Computed values

Compound & Symmetry & Functional & Mean interatomic distance between strontium and its 11 nearest neighbouring atoms [Å] \\
\hline
Na3BaSr2AsSb2 & Amm2 & HSE06 hybrid DFT & 3.625 \\